Computed values

gaseous Zr(vinyl)Cl3, name: trichloro(vinyl)zirconium / ωB97M-V//ωB97X-D3(BJ) / zirconium 4d content of the orbital containing the added electron in the relaxed negative ion: 70 % / carbon 2p content of the orbital containing the added electron in the relaxed negative ion: 11 % / chlorine 3p content of the orbital containing the added electron in the relaxed negative ion: 10 % / fraction of the relaxed anion's excess-electron orbital outside the occupied free-atom shells: 7 % / √⟨r²⟩ of the excess-electron orbital at the anion's equilibrium structure: 1.8 Å
gaseous ZrCl2(NH2), name: amidodichlorozirconium / ωB97M-V//ωB97X-D3(BJ) / zirconium 4d content of the orbital containing the added electron in the relaxed negative ion: 59 % / zirconium 5s content of the orbital containing the added electron in the relaxed negative ion: 36 % / √⟨r²⟩ of the excess-electron orbital at the anion's equilibrium structure: 2.0 Å